Simulation summary

When the Y₄C₅(100) surface (No. 55) is calculated with r2SCAN+rVV10, the surface energy is 1.6 J/m².
We ran r²SCAN on the Ba₂Zr₃S₈(110) surface (No. 12) and found that its surface energy is 0.4 J/m².
When the ZrMo₇(100) surface (No. 123) is calculated with r²SCAN, the surface energy is 2.8 J/m².
We ran r²SCAN on the BeAl₂S₄(103) surface (No. 82) and found that its surface energy is 0.8 J/m².
When the PrPd₂Ga₃(112̄1) surface (No. 191) is calculated with r²SCAN, the surface energy is 1.3 J/m².
We ran r²SCAN on the wurtzite-derived Mg₂PN₃(010) surface and found that its surface energy is 1.6 J/m².
We ran r2SCAN+rVV10 on the CaAl₂SnAs₄(103) surface (No. 121) and found that its surface energy is 0.7 J/m².
We ran r²SCAN on the K₃NO₄(210) surface (No. 62) and found that its surface energy is 0.4 J/m².
We ran r²SCAN on the ScHf₃Zr₂(101̄3) surface (No. 189) and found that its surface energy is 2.0 J/m².
When the (021) surface of Cu2TeSe3 (Cc) is calculated with r²SCAN, the surface energy is 0.2 J/m².
When the Ba₅Ga₂Bi(001) surface (No. 140) is calculated with r²SCAN, the surface energy is 0.4 J/m².
When the AuPb₃(101) surface (No. 121) is calculated with r2SCAN+rVV10, the surface energy is 0.6 J/m².
We ran r²SCAN on the CsW₂O₆(210) surface (No. 227) and found that its surface energy is 0.6 J/m².
When the AgGaTe₂(110) surface (No. 122) is calculated with r2SCAN+rVV10, the surface energy is 0.4 J/m².
When the (01-12) surface of Mg3WO6 (R-3) is calculated with r2SCAN+U, the surface energy is 1.2 J/m².
When the (116) surface of YAuIn2 (I4/mmm) is calculated with r²SCAN, the surface energy is 0.9 J/m².
We ran r2SCAN+rVV10 on the (01-11) surface of La2SeS2 (P-3m1) and found that its surface energy is 0.6 J/m².
We ran r2SCAN+rVV10 on the (011) surface of MgPb2Bi2 (Cmc21) and found that its surface energy is 0.5 J/m².
When the V₂AlN(202̄1) surface (No. 194) is calculated with r²SCAN, the surface energy is 2.0 J/m².
When the CuAu-ordered In₀.₅Ga₀.₅P(001) surface (No. 115) is calculated with r2SCAN+rVV10, the surface energy is 1.1 J/m².
We ran GGA-PBEsol on the Nd₂IrAg(100) surface (No. 11) and found that its surface energy is 0.9 J/m².
When the (111) surface of B20 RuGe (P213) is calculated with r²SCAN (remark: may be polar), the surface energy is 1.9 J/m².
When the α-BaZn₂As₂(103) surface (No. 62) is calculated with r²SCAN (remark: may be polar), the surface energy is 0.7 J/m².
We ran r2SCAN+rVV10 on the (0001) surface of Rb2Te2 (P-62m) and found that its surface energy is 0.3 J/m².
When the (01-15) surface of FeAlO3 (R-3) is calculated with r2SCAN+U, the surface energy is 1.7 J/m².
When the (321) surface of Ti3MnCo4 (Im-3m) is calculated with r²SCAN, the surface energy is 2.6 J/m².
We ran r²SCAN on the PdCu₅Al₂(100) surface (No. 115) and found that its surface energy is 1.7 J/m².
We ran r²SCAN on the (20-1) surface of PbLa3O6 (C2/c) and found that its surface energy is 0.8 J/m².
When the TmScIn(112̄4) surface (No. 194) is calculated with r²SCAN, the surface energy is 1.2 J/m².
When the (310) surface of Tl2MnSnTe4 (I-42m) is calculated with r²SCAN, the surface energy is 0.2 J/m².
When the Cu₂SiS₃(310) surface (No. 36) is calculated with r2SCAN+rVV10, the surface energy is 0.6 J/m².
When the (211) surface of Hg2GeSiSb4 (I-4) is calculated with r2SCAN+rVV10, the surface energy is 0.6 J/m².